HSE06 gives CaSO3 [R-3, No. 148] (temperature: 300) a lattice thermal conductivity along the c axis at room temperature (BTE, HSE06) of 2.34 W/m-K.
r²SCAN+rVV10 predicts that Nb3TeI7 [P3m1] has a formation energy of -0.68 eV per atom.
r2SCAN predicts that a (103)-oriented NbNiGe2 surface [P4/nmm, No. 129] has an E_vac − E_F of 4.51 eV.
AMSET without the carriers' screening of phonons (r²SCAN's bands fitted to HSE06's, with spin-orbit coupling) gives Cu2ZnSiTeS3 [Cm, No. 8] a ratio of POP to total scattering rate for holes in the pristine crystal at T = 600 K of 93 %, an AMSET peak σS² along the most favorable axis divided by σS² along the least favorable axis at equal p-type doping and 600 K of 20.2, a maximum p-type power factor along the best axis at 600 K from AMSET of 49.6 μW/(cm K²), an AMSET electrical conductivity at 600 K for a hole concentration of 10¹⁹ cm⁻³ of 19 S/cm and a μ_h (p = 10¹⁹ cm⁻³, 600 K, AMSET) of 12 cm² V⁻¹ s⁻¹.